Simulation summary

compound	symmetry	system	theory	result	expt.
CsTaAs2O8	C2/m	+1% biaxial strain in the (010) plane, other dimensions held	HSE	calculated lowest direct band-gap energy E_dir 5.117 eV; strain-induced change in total energy 0.161 meV/atom; average in-plane stress (tensile positive) 0.464 GPa	-
Ti2Sn3S5Se5	Cm	+3% biaxial strain in the (001) plane	r²SCAN+D3(BJ)	calculated lowest direct band-gap energy E_dir 0.571 eV	-
chalcopyrite AgAlTe2	-	(100)-plane biaxial strain: +3%	HSEsol	calculated lowest direct band-gap energy E_dir 1.860 eV	unstrained AgAlTe2 (chalcopyrite, I-42d): band gap 2.27 eV (direct)
C10H8As3O6Ta	C2	-	GGA-PBEsol	calculated lowest direct band-gap energy E_dir 1.678 eV	-